| compound | case | functional | remark | screening function (0.2 Å apart) | screening function (0.25 Å apart) | screening function (0.3 Å apart) | screening function (0.35 Å apart) | screening function (0.4 Å apart) | screening function (0.45 Å apart) |
|---|---|---|---|---|---|---|---|---|---|
| pair of neutral Mn and Fe atoms in vacuum | screened-to-unscreened ratio of the internuclear potential, for the lowest state found | scalar-relativistic r2SCAN | not checked against measurements | 0.252 | 0.191 | 0.147 | 0.116 | 0.0940 | 0.0754 |